DFT results

RbCuInF6 (P-31m) was studied in r2SCAN, where its formation energy equals -2.41 eV per atom.